Calculated properties

| formula | case | theory | remark | result |
|---|---|---|---|---|
| a free-standing (100) film of 6 cation layers cut from monoclinic (P21/c) Hf0.5Zr0.5O2 | Hf and Zr in alternate planes, with 1 HCl taken up on each face per 27 Å² cell | PBEsol on r²SCAN+rVV10 geometries | not checked against measurements | surface energy (mean of both faces, relative to the crystal and free HCl at 0 K) 0.62 J/m2; energy relative to the bulk monoclinic (P21/c) phase and free HCl at 0 K 175.8 meV per cation; energy change from the bare film (per HCl taken up, negative if favorable) -1.851 eV |
| a free-standing (110) film of 12 cation layers cut from polar orthorhombic (Pca21) HfO2 | polar axis c, bare | r²SCAN on r²SCAN+rVV10 geometries | not checked against measurements | surface energy (mean of both faces) 1.82 J/m2; energy relative to the bulk monoclinic (P21/c) phase 407.9 meV per cation; energy of the crystal that it was cut from relative to the bulk monoclinic (P21/c) phase 61.7 meV per cation; magnitude of the difference between its faces' vacuum levels 0.01 eV |
| antipolar o-ZrO2 (011) film (Pbca, freestanding, 7 cation layers thick) | indices based on a 10.1 × 5.3 × 5.1 Å unit cell, bare surfaces | LDA on r²SCAN+rVV10 geometries | not checked against measurements | surface energy (mean of both faces) 1.88 J/m2; energy relative to the bulk monoclinic (P21/c) phase 645.0 meV per cation; energy of the crystal that it was cut from relative to the bulk monoclinic (P21/c) phase 26.4 meV per cation; magnitude of the difference between its faces' vacuum levels 0.00 eV |